We ran HSE06 (partly with r2SCAN force constants) + T-matrix and Boltzmann transport on a B dopant on a Ga site (B_Ga) in indium gallium zinc oxide [No. 160] (chemically ordered cell, 1E20 defects/cc, each of charge +2, B relaxes away from the substitutional site, carrier scattering of phonons omitted) (remark: the same calculation in r2SCAN missed its lab check on dopants that give free carriers; the real, disordered material conducts heat much less well) and found that its mean phonon-defect scattering rate from the mass change alone (1.5 THz) is 0.32 ns⁻¹, its mean phonon-defect scattering rate from the mass change alone (3 THz) is 1.0 ns⁻¹ and its mean phonon-defect scattering rate from the mass change alone (4 THz) is 3.5 ns⁻¹.